{"formula": "Mo3AsP2", "sg": "R32", "xc": "HSE06", "remark": "doubtful: it includes the strain energy of another functional's geometry", "energy of mixing from MoP and MoAs in the P-6m2 structure [meV/atom]": 19.97}